At the rev-vdW-DF2 level, an ordered monolayer of the thiol C8H18S (R-SH → RS* + H*, R = octyl, H* on a surface anion) on clean rutile GeO₂ (110) surface (grafting density 3.74 molecules/nm², 2 per simulation cell) (remark: this kind of calculation missed its lab check; sensitive to the slab's thickness; such tilts were far too large) shows a tail tilt ⟨θ⟩ from the surface normal of 51 deg. According to rev-vdW-DF2, an ordered monolayer of the phosphonic acid C11H26NO3P (R-PO(OH)2 → RPO3H* + H*, R = 11-aminoundecyl, H* on a surface anion) on clean α-Al₂O₃(0001) surface (grafting density 3.41 molecules/nm², 2 per simulation cell) (remark: this kind of calculation missed its lab check; such tilts were far too large; protons moved, so the layer isn't quite the equation's product; includes a rearrangement of the surface) has a tail tilt ⟨θ⟩ from the surface normal of 53.5 deg. According to rev-vdW-DF2, an ordered monolayer of the alkyne C8H6 (R-C≡CH → RCC* + ½ H2, R = phenyl) on bare (111)-oriented rhodium surface (grafting density 4.6 molecules/nm², 2 per simulation cell) (remark: this kind of calculation missed its lab check; such tilts were far too large) has a tail tilt ⟨θ⟩ from the surface normal of 17.5 deg. At the rev-vdW-DF2 level, an ordered monolayer of the thiol C11H25NS (R-SH → RS* + H*, R = 11-aminoundecyl, H* on a surface anion) on bare (-111)-oriented monoclinic ZrO₂ surface (grafting density 4.51 molecules/nm², 2 per simulation cell) (remark: this kind of calculation missed its lab check; such tilts were far too large; protons moved, so the layer isn't quite the equation's product) shows a tail tilt ⟨θ⟩ from the surface normal of 42 deg.